DFT results

GGA-PBEsol gives TiZn6O8 in Fm-3m (+1.5% uniaxial strain along [111], other dimensions held) a static dielectric constant of 33.9.
PBE0 predicts that Ga3PAs2 in I-4m2 (+2.4% biaxial strain in the (001) plane, other dimensions held) has a computed smallest direct gap of 1.800 eV.
LAK gives CaZnSiTe4 in I-4 a volume of 37.0 Å³ per atom.
MACE-MPA-0 (machine-learned potential) gives W3Nb3Ge2Si in P-62m a lowest optical phonon at the zone centre (negative if imaginary) of 86.91 cm⁻¹.
GGA-PBEsol gives ScLaSe2 in R3m (remark: doubtful) a Drude plasma energy (in the basal plane) of 2.681 eV and a Drude plasma energy (along c) of 1.958 eV.
PET-OMat-S (machine-learned potential) gives SrSn2Ge2 in P-3m1 a volume of 28.5 Å³ per atom.
GGA-PBEsol predicts that NaCl-type indium monoarsenide (-4.5% uniaxial strain along [110], other dimensions held) (remark: doubtful) has an energy relative to the unstrained cell of 19.40 meV/atom.
MACE-MPA-0 (machine-learned potential) predicts that AlSc2N3 in P-3m1 (-1% biaxial strain in the (0001) plane) has a volume of 10.3 Å³ per atom.
r²SCAN gives MgBeGeTe4 in I-4 (remark: without LO-TO splitting) a highest zone-center phonon of 435 cm⁻¹.
GGA-PBEsol predicts that MgP4 in P21/c (at 10 GPa) (remark: without LO-TO splitting) has a highest zone-center phonon of 518 cm⁻¹.
r2SCAN+SOC predicts that MAX-phase GaSc2C has a volume of 17.2 Å³ per atom.
HSE gives ZnHgSe2 in Cm a computed smallest direct gap of 0.919 eV.